At the N12 level, SrY$_4$Ag$_5$ [P4/mmm] (remark: doubtful) shows a density of states within about 0.2 eV of the Fermi level of 0.705 states/eV per atom.
At the DFT-PBEsol level, HfNi2Ru4Zn [Amm2] (-2.25% biaxial strain in the (001) plane, other dimensions held) shows a density of states within about 0.2 eV of the Fermi level of 0.882 states/eV per atom, an energy relative to the unstrained cell of 24.30 meV/atom and a mean in-plane stress, positive in tension of -13.66 GPa.
At the DFT-PBEsol level, TiAg4Cu5 [P3m1] (remark: doubtful) shows a density of states within about 0.2 eV of the Fermi level of 0.416 states/eV per atom.
According to DFT-PBEsol, Fe$_5$Pt$_4$Pd [Pmmm] (at 12 GPa) has a density of states within about 0.2 eV of the Fermi level of 0.633 states/eV per atom, a spin polarisation near the Fermi level of -30.88 % and a largest spin moment on one atom of 2.804 μB.
At the TM level, Co$_3$NiAl$_2$ [Cm] shows a density of states within about 0.2 eV of the Fermi level of 0.893 states/eV per atom, a spin polarisation near the Fermi level of -45.19 % and a largest spin moment on one atom of 1.299 μB.
According to LDA (VWN), TiVCSi [P$\bar{3}$m1] (-2.4% uniaxial strain along [0001]) has a density of states within about 0.2 eV of the Fermi level of 0.450 states/eV per atom.
At the DFT-PBEsol level, RuNiPtAl [F-43m] shows a density of states within about 0.2 eV of the Fermi level of 1.456 states/eV per atom and a mean Fermi velocity of 1.614 10⁵ m/s.
At the TM level, Zr$_5$In$_2$Cd [I4/mmm] shows a density of states within about 0.2 eV of the Fermi level of 0.849 states/eV per atom.
At the revTPSS level, LiHf$_2$Cl$_6$ [P$\bar{3}$1m] (at 1 GPa) shows a density of states within about 0.2 eV of the Fermi level of 0.768 states/eV per atom.
According to optB88-vdW, Co$_4$PtCu [Pmm2] has a density of states within about 0.2 eV of the Fermi level of 0.988 states/eV per atom, a spin polarisation near the Fermi level of -64.73 % and a largest spin moment on one atom of 1.664 μB.
According to rev-vdW-DF2, CuBi [Pmma] (+1% biaxial strain in the (001) plane) (remark: doubtful) has a density of states within about 0.2 eV of the Fermi level of 0.363 states/eV per atom.
According to DFT (LDA), Lu3CP [Cmcm] has a density of states within about 0.2 eV of the Fermi level of 0.766 states/eV per atom.
At the SG4 level, LuNiIn$_2$ [Cmcm] shows a density of states within about 0.2 eV of the Fermi level of 0.422 states/eV per atom.
At the DFT (r2SCAN) level, HfMnC [P$\bar{6}$2m] (-2.4% biaxial strain in the (0001) plane) shows a density of states within about 0.2 eV of the Fermi level of 0.559 states/eV per atom, an energy relative to the unstrained cell of 26.12 meV/atom and a mean in-plane stress, positive in tension of -15.84 GPa.
At the DFT-PBEsol level, La2Sn2Ge [Cmcm] shows a density of states within about 0.2 eV of the Fermi level of 0.732 states/eV per atom.
At the DFT (r2SCAN) level, Ni$_3$CuAl$_4$ [Pmmm] shows a density of states within about 0.2 eV of the Fermi level of 0.323 states/eV per atom.
At the rev-vdW-DF2+U level, Sc4SnSiS2 [I-4m2] shows a density of states within about 0.2 eV of the Fermi level of 0.252 states/eV per atom.
According to EV93, Ba2GaSb2 [Cmc21] has a density of states within about 0.2 eV of the Fermi level of 0.311 states/eV per atom.
According to DFT (r2SCAN), NbMo$_5$N$_3$ [P3m1] has a density of states within about 0.2 eV of the Fermi level of 0.519 states/eV per atom.
At the OFR2 level, PtCo$_3$Al$_4$ [Im$\bar{3}$m] shows a density of states within about 0.2 eV of the Fermi level of 0.357 states/eV per atom, a spin polarisation near the Fermi level of 56.69 % and a largest spin moment on one atom of 0.609 μB.
According to v2-sregTM, AlB2-type PuB$_2$ (+3% uniaxial strain along [0001], other dimensions held) (remark: not the ground state) has a density of states within about 0.2 eV of the Fermi level of 1.112 states/eV per atom, a mean Fermi velocity of 1.926 10⁵ m/s, a spin polarisation near the Fermi level of 61.88 % and a largest spin moment on one atom of 4.000 μB.
At the DFT-PBEsol level, Y$_2$Co$_4$Si$_3$P [P4mm] (spins alternating (100) planes) shows a density of states within about 0.2 eV of the Fermi level of 0.671 states/eV per atom, a largest spin moment on one atom of 0.000 μB and an energy relative to the ferromagnetic start of 1.71 meV per Co atom.
According to optPBE-vdW, Ca$_6$Mg$_2$CN [P4/mmm] has a density of states within about 0.2 eV of the Fermi level of 0.917 states/eV per atom.
According to MS-PBEl, NiV$_2$S$_6$ [C2/m] has a density of states within about 0.2 eV of the Fermi level of 0.555 states/eV per atom.
At the DFT-PBEsol level, Ba$_2$Sr$_2$LiZn [Amm2] shows a density of states within about 0.2 eV of the Fermi level of 1.077 states/eV per atom.
At the LDA (VWN) level, ordered Cd$_{0.5}$Hg$_{0.5}$Se [P4/mmm] (on the lattice of CdHgS2) shows a density of states within about 0.2 eV of the Fermi level of 0.311 states/eV per atom and a mean Fermi velocity of 7.029 10⁵ m/s.
At the DFT-PBEsol level, rock-salt TiC [Fm$\bar{3}$m] shows a density of states within about 0.2 eV of the Fermi level of 0.149 states/eV per atom.
At the DFT (r2SCAN) level, ordered Hf$_{1.5}$Ti$_{0.5}$Pt$_3$ [Amm2] shows a density of states within about 0.2 eV of the Fermi level of 0.474 states/eV per atom.
At the LAK level, HfVS$_4$ [C2/m] shows a density of states within about 0.2 eV of the Fermi level of 0.288 states/eV per atom, a spin polarisation near the Fermi level of 95.65 % and a largest spin moment on one atom of 1.205 μB.
At the TM level, RuAl$_3$ [P6$_3$/mmc] shows a density of states within about 0.2 eV of the Fermi level of 0.271 states/eV per atom.
According to rSCAN, IrPtNi$_2$Al$_4$ [R$\bar{3}$m] has a density of states within about 0.2 eV of the Fermi level of 0.387 states/eV per atom.
At the HISS level, UCuAs$_2$ [P4/nmm] shows a density of states within about 0.2 eV of the Fermi level of 0.215 states/eV per atom, a spin polarisation near the Fermi level of 31.24 % and a largest spin moment on one atom of 1.990 μB.